r2SCAN-D4//ωB97X-D3(BJ) gives electron-impact polar dissociation of RuCl gas to Cl⁻ + Ru⁺ (remark: not checked against measurements; an atom's spin-orbit lowering may be too small) a thermochemical onset at 0 K of 7.70 eV. PBE0-D3(BJ)//ωB97X-D3(BJ) gives the gas-phase dissociative ionization e⁻ + Ta(vinyl)Cl4 → TaCl4⁺ + C2H3 + 2 e⁻ (remark: not checked against measurements) a thermochemical onset at 0 K of 9.82 eV. ωB97M-V//ωB97X-D3(BJ) predicts that the gas-phase dissociative ionization e⁻ + Si(vinyl)F → SiF + C2H3⁺ + 2 e⁻ (remark: not checked against measurements) has a thermochemical onset at 0 K of 12.18 eV. PBE0-D3(BJ)//ωB97X-D3(BJ) gives the gas-phase DEA channel FeCl(CO) + e⁻ → FeCl⁻ + CO (remark: not checked against measurements) a thermochemical onset at 0 K of 0.17 eV. ωB97M-V//ωB97X-D3(BJ) gives the gas-phase electron-impact ion-pair formation e⁻ + (GaBr₃)2 → GaBr₃⁺ + GaBr₃⁻ + e⁻ (remark: not checked against measurements) a thermochemical onset at 0 K of 9.24 eV. r2SCAN-D4//ωB97X-D3(BJ) gives the gas-phase dissociative ionization e⁻ + Mo(NtBu)2Cl → Mo(NtBu)2⁺ + Cl + 2 e⁻ (remark: not checked against measurements) a thermochemical onset at 0 K of 10.95 eV. CCSD(T)//ωB97X-D3(BJ) predicts that the gas-phase dissociative electron attachment e⁻ + nBu → C2H5⁻ + C2H4 (parent molecule: butyl radical) (remark: not checked against measurements) has a thermochemical onset at 0 K of 1.13 eV. ωB97M-V//ωB97X-D3(BJ) predicts that dissociative electron ionisation of an isolated H₂NCH₂CH₂NH₂ molecule giving neutral NH₂CHCH₂NH₂, H⁺ and 2 outgoing electrons (parent molecule: ethylenediamine) has a thermochemical onset at 0 K of 17.26 eV. CCSD(T)//ωB97X-D3(BJ) predicts that electron-impact ion-pair formation from gas-phase ZrOI giving ZrO⁺ and I⁻ (remark: not checked against measurements; some of this molecule's thresholds have a large triples correction) has a thermochemical onset at 0 K of 7.21 eV. PBE0-D3(BJ)//ωB97X-D3(BJ) gives the gas-phase dissociative electron attachment e⁻ + InMe2(NH2) → InMe(NH2) + CH3⁻ (remark: not checked against measurements) a thermochemical onset at 0 K of 2.71 eV. CCSD(T)//ωB97X-D3(BJ) gives the gas-phase dissociative ionization e⁻ + GaMeBr → GaBr⁺ + CH3 + 2 e⁻ (remark: not checked against measurements) a thermochemical onset at 0 K of 10.46 eV. r2SCAN-D4//ωB97X-D3(BJ) gives the gas-phase DEA reaction OsOF₄ + e⁻ → OsF₄ + O⁻ (remark: not checked against measurements; a ground state's spin is unsure) a thermochemical onset at 0 K of 3.64 eV. r2SCAN-D4//ωB97X-D3(BJ) predicts that the gas-phase ion-pair formation e⁻ + C6H5Br → C6H4Br⁺ (SMILES Brc1[c]cccc1) + H⁻ + e⁻ (parent molecule: bromobenzene) (remark: not checked against measurements) has a thermochemical onset at 0 K of 12.53 eV. ωB97M-V//ωB97X-D3(BJ) predicts that the gas-phase dissociative ionization e⁻ + InF3(NHMe2) → InF3 + HNMe2⁺ + 2 e⁻ (remark: not checked against measurements) has a thermochemical onset at 0 K of 9.85 eV. PBE0-D3(BJ)//ωB97X-D3(BJ) predicts that the gas-phase ion-pair formation e⁻ + GeMe(CF3) → GeMe⁺ + CF3⁻ + e⁻ (remark: not checked against measurements) has a thermochemical onset at 0 K of 8.17 eV. PBE0-D3(BJ)//ωB97X-D3(BJ) gives the gas-phase dissociative ionization e⁻ + Si(OMe)3(OiPr) → Si(OMe)2(OiPr)⁺ + OCH3 + 2 e⁻ (remark: not checked against measurements) a thermochemical onset at 0 K of 11.01 eV. PBE0-D3(BJ)//ωB97X-D3(BJ) predicts that the gas-phase DEA reaction GeH₂F + e⁻ → GeH₂ + F⁻ (remark: not checked against measurements) has a thermochemical onset at 0 K of 0.98 eV. B2GP-PLYP-D3(BJ)//ωB97X-D3(BJ) predicts that the gas-phase dissociative electron attachment e⁻ + Me2C=CH2 → CH3C(CH)CH3⁻ + H (parent molecule: isobutene) (remark: not checked against measurements) has a thermochemical onset at 0 K of 4.06 eV. r2SCAN-D4//ωB97X-D3(BJ) gives the gas-phase dissociative electron attachment e⁻ + BEtCl2 → BEtCl + Cl⁻ (remark: not checked against measurements) a thermochemical onset at 0 K of 1.52 eV. ωB97M-V//ωB97X-D3(BJ) gives electron-impact cracking of HN₃ gas to N₂H⁺ + N + 2e⁻ (parent molecule: hydrazoic acid) a thermochemical onset at 0 K of 12.64 eV. B2GP-PLYP-D3(BJ)//ωB97X-D3(BJ) gives the gas-phase dissociative ionization e⁻ + InMe(dmp) → InMe⁺ + dmp + 2 e⁻ (dmp: 3-dimethylaminopropyl) (remark: not checked against measurements) a thermochemical onset at 0 K of 8.84 eV. B2GP-PLYP-D3(BJ)//ωB97X-D3(BJ) gives dissociative electron ionisation of an isolated MoO₂ClBr molecule giving neutral MoO₂Cl, Br⁺ and 2 outgoing electrons (remark: not checked against measurements) a thermochemical onset at 0 K of 15.47 eV. B2GP-PLYP-D3(BJ)//ωB97X-D3(BJ) gives the gas-phase dissociative ionization e⁻ + CH2=C=O → CH2C + O⁺ + 2 e⁻ (parent molecule: ketene) (remark: this method's mean absolute error is over its lab check's limit) a thermochemical onset at 0 K of 20.98 eV. PBE0-D3(BJ)//ωB97X-D3(BJ) predicts that the gas-phase dissociative electron attachment e⁻ + SnH3Br → SnH3⁻ + Br (remark: not checked against measurements) has a thermochemical onset at 0 K of 1.56 eV. B2GP-PLYP-D3(BJ)//ωB97X-D3(BJ) predicts that dissociative electron ionisation of an isolated InClBr molecule giving neutral InCl, Br⁺ and 2 outgoing electrons (remark: not checked against measurements) has a thermochemical onset at 0 K of 13.00 eV. r2SCAN-D4//ωB97X-D3(BJ) gives dissociative electron ionisation of an isolated WO₂Cl molecule giving neutral WOCl, O⁺ and 2 outgoing electrons (remark: not checked against measurements) a thermochemical onset at 0 K of 21.02 eV. ωB97M-V//ωB97X-D3(BJ) gives the gas-phase dissociative electron attachment e⁻ + SnH2(NCMe) → SnH(NCMe)⁻ (as loosely held pieces) + H (NCMe: acetonitrile) (remark: not checked against measurements) a thermochemical onset at 0 K of 1.65 eV. ωB97M-V//ωB97X-D3(BJ) gives the gas-phase ion-pair formation e⁻ + GaCl2(NMe2) → GaCl2⁻ + NMe2⁺ + e⁻ (remark: not checked against measurements; a ground state's spin is unsure; the ion is taken intact, though it has a lower isomer) a thermochemical onset at 0 K of 8.84 eV. r2SCAN-D4//ωB97X-D3(BJ) gives electron-impact ion-pair formation from gas-phase MoF₅(SH) giving MoF₄(SH)⁺ and F⁻ (remark: not checked against measurements) a thermochemical onset at 0 K of 9.53 eV. ωB97M-V//ωB97X-D3(BJ) predicts that the gas-phase dissociative ionization e⁻ + SbEt2 → SbEt + C2H5⁺ + 2 e⁻ (remark: not checked against measurements) has a thermochemical onset at 0 K of 10.12 eV. r2SCAN-D4//ωB97X-D3(BJ) gives the gas-phase dissociative electron attachment e⁻ + Rh(CO)(NO) → Rh(CO)⁻ + NO (remark: not checked against measurements) a thermochemical onset at 0 K of 1.49 eV. CCSD(T)//ωB97X-D3(BJ) predicts that the gas-phase DEA reaction S(O)H₂ + e⁻ → H₂S + O⁻ (remark: not checked against measurements) has a thermochemical onset at 0 K of 1.28 eV.